First-principles data

1. amorphous InGaZnO4 (cooled at 270 K/ps), Ga atom (bonded to 4 O; 2.92 Å from the defect) at an O vacancy (charge +2; the missing O was bonded to 1 In, 1 Ga and 1 Zn; nearest metals Zn at 1.7 Å, In at 2.1 Å, Ga at 2.9 Å, Zn at 3.2 Å and Zn at 3.5 Å): r2SCAN (remark: not checked against measurements; a learned potential made the glass; includes a lasting rearrangement of the glass; without the cell's charged background, about 0.2 eV higher per unit of positive charge; with the core hole its sign may differ) initial-state contribution to the Ga 1s binding energy shift from the average over Ga atoms in the defect-free film 0.15 eV, initial-state contribution to the Ga 1s binding energy shift, referenced to the same atom with no defect present 0.49 eV
2. indium gallium oxide (amorphous, 1 In per 2 Ga), Ga atom (bonded to 6 O; 3.97 Å from the defect) at interstitial H (charge -1; as H on metal; nearest metals In at 1.8 Å, Ga at 2.1 Å, Ga at 3.1 Å, Ga at 3.4 Å and Ga at 3.7 Å): r2SCAN (remark: not checked against measurements; a learned potential made the glass; usually not the lowest form at this charge; without the cell's charged background, about 0.2 eV higher per unit of positive charge; with the core hole its sign may differ) initial-state contribution to the Ga 1s binding energy shift from the average over Ga atoms in the defect-free film -0.79 eV, initial-state contribution to the Ga 1s binding energy shift, referenced to the same atom with no defect present -0.21 eV
3. gallium zinc oxide (amorphous, 1 Ga per 5 Zn), Ga atom (bonded to 4 O; 3.47 Å from the defect) at interstitial H (charge -1; as H on metal; nearest metals Zn at 1.6 Å, Zn at 1.7 Å, Zn at 3.2 Å, Zn at 3.2 Å and Zn at 3.2 Å): r2SCAN (remark: not checked against measurements; a learned potential made the glass; usually not the lowest form at this charge; without the cell's charged background, about 0.2 eV higher per unit of positive charge; with the core hole its sign may differ) initial-state contribution to the Ga 1s binding energy shift from the average over Ga atoms in the defect-free film 0.12 eV, initial-state contribution to the Ga 1s binding energy shift, referenced to the same atom with no defect present -0.03 eV
4. a-InGaZnO (In:Ga:Zn = 3:2:1), Ga atom (bonded to 5 O; 3.97 Å from the defect) at an O vacancy holding two H (charge 0; as two H on metals; the missing O was bonded to 2 In and 1 Zn; nearest metals In at 2.0 Å, Zn at 2.3 Å, In at 2.4 Å, Ga at 2.8 Å and Ga at 3.4 Å): r2SCAN (remark: not checked against measurements; a learned potential made the glass; with the core hole its sign may differ) initial-state contribution to the Ga 1s binding energy shift from the average over Ga atoms in the defect-free film 0.39 eV, initial-state contribution to the Ga 1s binding energy shift, referenced to the same atom with no defect present 0.09 eV